non-crystalline Ga-Zn oxide of metal composition Ga:Zn = 2:1, Zn atom (bonded to 5 O at 1.95 to 2.36 Å), defect-free, quenched sample 3 / HSE06 on r2SCAN geometries (remark: such values missed their lab check; a learned potential made the glass) / QCC C_Q for Zn-67 -15.7 MHz
non-crystalline Ga-Zn oxide of metal composition Ga:Zn = 1:5, O atom (bonded to 2 Ga and 1 Zn at 1.79 to 2.12 Å), defect-free, quenched sample 5 / r²SCAN (remark: such values missed their lab check; a learned potential made the glass) / ¹⁷O quadrupole coupling C_Q (eQV_zz/h) 5.21 MHz / asymmetry ηQ of the quadrupole coupling tensor 0.54
dissociation of adsorbed O2 into 2 O adatoms on the Al-terminated NiAl(100) surface / harmonic transition-state theory on optB88-vdW//rev-vdW-DF2 (remark: the same calculation in rev-vdW-DF2 missed its lab check on barriers; the path may rise further; it probably has a faster way to split; only an estimate, as no saddle converged) / lg(k_fwd/s⁻¹) at 200 °C 12.2 / lg(k_fwd/s⁻¹) at 300 °C 12.2 / lg(k_fwd/s⁻¹) at 400 °C 12.2 / log10 of the reverse rate coefficient in s⁻¹ per surface site at 300 °C, for unit coverages of the reacting species -28.5 / log10 of the probability of reaction per surface impingement from the gas at 300 °C 0.0
β-Si3N4(0001) with 6.0 NH2 and 6.0 NH per nm², C atom (in a molecule with no bond to the surface; bonded to 3 H and N; one of 4 alike) of intact adsorbed Zr(NEtMe)4, coverage 0.67 per nm² / r2SCAN ΔSCF on r2SCAN+rVV10 geometries (remark: its lab check passed, but had no case like this) / C 1s BE (vs. E_vac of the adsorbate-free surface, one-point calibration to experiment) 289.67 eV
Al6Re [Cmcm, No. 63], Cl substituting for Al in an off-center position, the 8g Al site / PBEsol + defect scattering theory (remark: not checked against measurements; only the initial slope, as a whole at.% may add far less) / Tr(Δρ0)/(3c) (c → 0) 98.0 μΩ cm per at.%
reaction Mo(CH2CHCH2)Cp(CO)2* + O* → MoCp(CO)2* + CH2CH(CH2)O* on Mo(110) precovered with 4.6 O per nm², 1.75 nm² cell / harmonic transition-state theory on optB88-vdW//rev-vdW-DF2 (remark: the same calculation in rev-vdW-DF2 missed its lab check on clean surfaces' barriers; only an estimate, as no saddle converged; may be too fast, as any rise to the separated fragments isn't counted) / log10 of the site-normalized forward rate constant in s⁻¹ at unit coverages, 200 °C -6.4 / log10 of the site-normalized forward rate constant in s⁻¹ at unit coverages, 300 °C -2.9 / log10 of the site-normalized forward rate constant in s⁻¹ at unit coverages, 400 °C -0.4
amorphous indium gallium zinc oxide with an atomic ratio of In:Ga:Zn = 2:1:3, Ga atom (bonded to 4 O; 3.06 Å from the defect) at an O vacancy holding one H (charge -1; as H on metal; the missing O was bonded to 2 In, 1 Ga and 1 Zn; nearest metals In at 1.8 Å, In at 2.2 Å, Ga at 2.4 Å, Zn at 2.8 Å and Zn at 3.4 Å) / HSE06 on r2SCAN geometries (remark: such values missed their lab check; a learned potential made the glass; it may ionize in a larger cell; metals trap two of the electrons, and in HSE06 such forms are almost never as stable as charge +1; includes a lasting rearrangement of the glass) / ⁷¹Ga quadrupole coupling constant (C_Q) -9.4 MHz
elementary step *Ir(acac)2 → *Ir(acac) + *acac on the Ir(100) facet, acac: acetylacetonate / rev-vdW-DF2 (remark: this method puts whole depositions too far uphill) / ΔE_rxn (species adsorbed separately) -0.37 eV
thermal ALD of Ru on Ru(10-15) from Ru(chd)(CO)3, then O3, then H2, doses: 10 Pa for 2 s then 100 Pa for 10 s then 100 Pa for 10 s, with 5 s purges, chd: 1,3-cyclohexadiene / a mean-field microkinetic model on r2SCAN+rVV10//rev-vdW-DF2 (worse than guessing on published processes) (remark: this model missed its lab check; every site acts as a step edge in the model; the precursor already loosens a ligand as it lands; the model has no sink for the precursor's carbon, so any that stays limits growth; saturation is unsure, as dense layers rebuild the surface; unlimited, CVD-like growth from an endless supply of gas, with solid C favoured; the cycles swing, perhaps falsely, and their mean is taken) / net Ru GPC at 200 °C 38 atoms/nm²
N migration along the fcc Ag Σ11 (113)[1-10] symmetric tilt GB / PBEsol (remark: the same calculation in r2SCAN missed its lab check) / energy difference between substitutional N and the most stable state of N there 0.80 eV / energy difference between interstitial N and the most stable state of N there 0.00 eV
beta-Ga2O3 [C2/m], Fe on Ga's site next to Ge on Ga's site, charge 0, spin 2, on the Ga site with 4 O at a mean 1.84 Å and the Ga site with 6 O at a mean 2.00 Å, about C1 symmetry, nucleus: Ge with 4 O at 1.73 to 1.78 Å, part of the defect, 3.32 Å from the atom with the most spin / DD-PBE0 on HSE06 geometries (remark: the isotropic part lacks core polarization) / ⁷³Ge isotropic HF parameter a -0.32 MHz / anisotropic ⁷³Ge hyperfine coupling constant b (A∥ = a + 2b) 0.06 MHz
an O vacancy with added N near the interface of amorphous HfO2 on amorphous In2O3, 1.3 Å into the amorphous In2O3 from interface 1 / r²SCAN (remark: one site in one model; a nearby site is lower; a lower state of another sort isn't counted; a lower structure may be missing; the passivant doesn't stay bonded at the defect; includes a wider rearrangement of the stack; an unsure charge correction; not checked against measurements) / reaction energy for defect passivation using N2 molecules as source or sink of atoms, Fermi level at the middle of the amorphous In2O3 band gap (exothermic negative) 0.18 eV / passivation reaction energy with NH3 as source and 3/2 H2 as by-product, EF at mid-gap of amorphous In2O3 (negative if exothermic) 1.17 eV
freestanding (101)-oriented tetragonal HfO2 (P42/nmc) thin film with a thickness of 6 cation layers, indexed on a 3.6 × 3.6 × 5.2 Å cell, with 2 H2O taken up on each face, doped with 1 La for Hf and 1 interstitial H per 45 Å² cell, dopants in the outermost cation layer at the face with the lower vacuum level before doping / r2SCAN+rVV10 (remark: not checked against measurements; includes the doped film's leaving its phase) / avg. effective CN of La 7.0 / average La bond length 2.467 angstrom / mean Bader charge qB of lanthanum 2.21 e / minimum La–H distance 2.94 angstrom / mean per-bond change in bond vector at large distances from the dopants 0.22 angstrom
gaseous BPhCl2, name: dichloro(phenyl)borane / ωB97X-D3(BJ) / distance from central B to ligand C 1.548 angstrom / distance from central B to ligand Cl 1.755 angstrom / angle C-B-Cl 122 deg / Cl–B–Cl angle 117 deg
surface reaction CpAl(N(CH3)2)2(ads) → Al(N(CH3)2)2(ads) + Cp(ads) on Al/Ru-terminated RuAl(110) / RPBE//rev-vdW-DF2 (remark: this method puts whole depositions too far uphill; an adsorbate's ring lies on the surface, and has nearly left its metal) / ΔE_rxn (species adsorbed separately) 0.00 eV
HF2⁻ attack on a WO2(OH)-OWO2OH cluster representing WO3 with W–O bond rupture in aqueous medium, 1 further explicit water, etchant at 1 mol/L, a path on which the metal first binds the new group / ωB97M-V/SMD//B3LYP-D4 (remark: this method missed its lab check; the change with temperature is unreliable; the metal has fewer neighbors than in many solids, so may react far more easily than its film; the metal may hold too few waters; with so few waters the barrier may be far off; ωB97M-V's barriers on metals are below measured ones; forms with a further bridge, which can be much lower, were left out) / Gibbs free energy barrier at 80 °C (largest rise from the reactants or any preceding minimum) 38.8 kJ mol⁻¹ / log10(k_Eyring/s⁻¹) per bond at 80 °C with 1 mol/L etchant 7.1
P42/nmc tetragonal modification of ZrO2, clamped to the polar phase's (101) plane at 0% biaxial strain, in its own lowest orientation / PBEsol (remark: the same calculation in r2SCAN+rVV10 missed its lab check) / energy relative to the polar orthorhombic Pca2_1 film 27.2 meV per formula unit
α-cristobalite SiO2(101) with a single-silanol density of 4.9 nm⁻², band of the Si-O stretch of OH bonded to Si (mixed with the motion of the slab's own bonds; the higher in wavenumber of 2 such; one mode per cell) at the reacting site before the step O-HfI3* + H2O → O-HfI2(OH)* + HI (earlier: HfI4 binds at O-H and loses I as HI), 1.6 nm² cell / PBEsol (remark: not checked against measurements; rough, from few k-points) / in-plane IR intensity per cell (x + y) 160 km/mol
gas-phase dissociative electron attachment e⁻ + Pd(OH)(dmap) → Pd(dmap) + OH⁻, dmap: 1-dimethylamino-2-propoxo / r2SCAN-D4//ωB97X-D3(BJ) (remark: not checked against measurements) / thermochemical threshold at 0 K 1.48 eV
wurtzite beryllia, Li_Be, charge -1, atom: O with 3 Be at 1.58 Å and 1 Li at 1.81 Å, 1.8 Å from the defect / HSE06 ΔSCF on r2SCAN geometries (remark: such values missed their lab check) / O 1s XPS chemical shift relative to the defect-free host -1.50 eV
4H-silicon carbide, F_C-Mg_Si pair, 4H polytype, charge 0, spin 1/2, on the hexagonal site of C and the quasi-cubic site of Si, about C1 symmetry / r2SCAN on HSE06 geometries (remark: this charge is never the stable one) / summed spin population Σρ(C) 0.22 electrons / summed spin population Σρ(F) 0.11 electrons / summed spin population Σρ(Mg) 0.03 electrons / summed spin population Σρ(Si) 0.64 electrons
ordered Hf0.5Zr0.5O2 [Cmmm, No. 65], Pd_Zr / DD-RSH-CAM (remark: this charge state isn't settled) / shortest Pd–O bond length, q = +2 1.94 angstrom / Δr(Pd) from the lattice site, q = +2 0.19 angstrom / shortest Pd–O bond length, q = +1 1.96 angstrom / Δr(Pd) from the lattice site, q = +1 0.05 angstrom
[Co(C2H6NO)(H2O)4]²⁺(aq), octahedral, singlet, ligand bound by 1 alcohol O and 1 amine N; ligand, in any protonation state: ethanolamine / ωB97M-V/SMD//B3LYP-D4 with 12 explicit outer waters / total IAO charge of the explicit outer hydration shell 0.46 e
wurtzite AlN [P63mc], O on N's site next to Zr on Al's site, in its lowest form at each charge / HSE06 (remark: the spin is unsure; not checked against measurements) / (0/-1) charge transition level above the VBM at -1.5% hydrostatic volume change 4.779 eV / (0/-1) charge transition level above the VBM at +1.5% hydrostatic volume change 4.600 eV / (0/-1) charge transition level above the VBM at -2% biaxial strain in the (001) plane 4.854 eV / (0/-1) charge transition level above the VBM at +2% biaxial strain in the (001) plane 4.486 eV / Fermi level above EV at which the stable charge state changes between 0 and -1, for the lowest-energy defect orientation at -1% strain under uniaxial stress along [100] 4.762 eV / Fermi level above EV at which the stable charge state changes between 0 and -1, for the lowest-energy defect orientation at +1% strain under uniaxial stress along [100] 4.664 eV